Simulation summary

crystal; space group; case; theory; remark; result; experimental value
GeSi2N4; R3m; C substituting for N (site 4 of 4), 1 in 16; r²SCAN; doubtful: two programs disagree under PBEsol; net spin magnetic moment per cell 0.998 μ_B; -
Al2InAs3; P3m1, no. 156; (11-20)-oriented surface, 4.1 Å film; GGA-PBEsol; -; E_surf 0.57 J/m2; -
Na3HF2; C2/m, no. 12; (001)-oriented surface, 12.7 Å film; GGA-PBEsol; doubtful: it includes the strain energy of another functional's geometry; E_surf 0.39 J/m2; -
GaIn3Se3S; Cm, no. 8; freestanding sheet, 1 layer; PET-OMat-S+D3(BJ) (machine-learned potential); -; cleavage energy Ecl 0.30 J/m2; -
Hg2Mg2SeS3; Fmm2, no. 42; substitutional Sb on the S site (SbS) (site 1 of 2), 1 in 12; WC; doubtful: it includes the strain energy of another functional's geometry; energy of substitution 2.81 eV; -
Cd5MgS3Se3; P3m1, no. 156; neutral interstitial H (H(i)), 36-atom cell, from the pure elements; WC; doubtful: it includes the strain energy of another functional's geometry; formation enthalpy 1.48 eV; -
Co; Fm-3m; (111) surface, 6.0 Å film; PW91; -; vacuum work function 5.12 eV; Co (fcc, Fm-3m): work function = 5 eV
Al2Ga2P3As; R3m, no. 160; -; PBE0@PBE; -; "calculated widest band gap in the vicinity of the Fermi level 2.731 eV; calculated occupied-unoccupied gap 2.731 eV"; -
W2Nb2S7Se; P3m1, no. 156; neutral Nb self-interstitial (Nb(i)), 36-atom cell, from the pure elements; LDA; doubtful: it includes the strain energy of another functional's geometry; formation enthalpy 1.21 eV; -
MoTaV2C4; C2/m, no. 12; neutral Mo-on-vanadium antisite defect (Mo(V)), 32-atom cell, from the pure elements; PET-OMAD-S (machine-learned potential); -; formation enthalpy 1.16 eV; -
CdI2-type magnesium iodide; -; -; LDA; -; harmonic average of the effective mass of holes over crystal directions 0.648 m0; -
Zn5Ni5Ca2; P-3m1, no. 164; -; MACE-MPA-0 (machine-learned potential); -; ΔHf -0.23 eV per atom; -
Janus SnSSe; -; freestanding sheet, 2 layers; PBE+D3(BJ); doubtful; ionization energy 5.87 eV; -
TeSe; C2, no. 5; (100)-oriented surface, 11.0 Å film; GGA-PBE; -; electron affinity χ 4.69 eV; -
1T-HfS2; P-3m1; sheet, 2 layers; optB88-vdW; -; ionization energy 6.56 eV; -
SnSi7; P-43m; neutral Si vacancy (next to 4 Si), 32-atom cell, Si-rich; PW91; doubtful: it includes the strain energy of another functional's geometry; formation enthalpy 2.43 eV; -
InGaScAlO6; Cm; -; GGA-PBE; -; average electron effective mass 0.33 m0; -
Cd2Zn2S3Se; Cm, no. 8; -; GGA-PBEsol; -; V/N 22.6 Å³/atom; -
Sn2Mg4SiGeN8; P1, no. 1; -; GGA-PBEsol; doubtful; harmonic average of the effective mass of holes over crystal directions 0.618 m0; -
In5GaAl2P8; Fmm2; -; SevenNet-l3i5 (machine-learned potential); -; ΔHf -0.36 eV per atom; -
CoSi; Pnma; -; PBE+rVV10L; -; mean density of states in a window of roughly ±0.4 eV centred on EF 0.553 states/eV per atom; -
HfPdBi; I4mm; neutral Bi-on-Pd antisite, 27-atom cell; GGA-PBEsol; -; mean density of states in a window of roughly ±0.4 eV centred on EF 0.558 states/eV per atom; -
MoSBr; F-43m, no. 216; neutral Br-on-Mo antisite defect (BrMo), 24-atom cell; GGA-PBE; -; largest on-site spin moment 0.113 μ_B; -
indium; P63/mmc, no. 194; -; revPBE; doubtful; Fermi velocity averaged over the Fermi surface 9.683 10⁵ m/s; -
ruthenium; Fm-3m, no. 225; (111)-oriented surface, 13.2 Å film; GGA-PBE; -; vacuum work function 4.97 eV; Ru (hcp, P63/mmc): work function = 4.52 eV (photoelectric)
Ga7Te10; R32, no. 155; neutral Te vacancy (VTe) (site 2 of 5), 34-atom cell; HSE06@PBE; doubtful: the step to a band edge, which was taken from another method's bands, may not hold here; "calculated widest band gap in the vicinity of the Fermi level 1.507 eV; calculated occupied-unoccupied gap 1.507 eV"; -
Li2Sn5; P4/mbm; (100) surface, 10.2 Å film; RPBE+D3; -; mean density of states in a window of roughly ±0.2 eV centred on EF 0.432 states/eV per atom; -
γ-CuTi; P4/nmm, no. 129; (100)-oriented surface, 9.4 Å film; GGA-PBEsol; -; mean density of states in a window of roughly ±0.2 eV centred on EF 0.825 states/eV per atom; -
Li2O; Fm-3m; (111) surface, 10.5 Å film; r²SCAN; -; "average distance from each atom to its closest neighbor 1.974 Å; extent of the slab's atomic coordinates along the surface normal 9.205 Å; minimum nearest-neighbour distance 1.966 Å"; -
SnZn4SiO8; F-43m, no. 216; -; r²SCAN; -; V/N 10.6 Å³/atom; -
NbTiS4; P-1, no. 2; -; PBE+D3(BJ); -; calculated bandgap 0.00 eV; -
NbVO4; Imm2, no. 44; -; RPBE; -; magnetic moment 0.33 μ_B/atom; -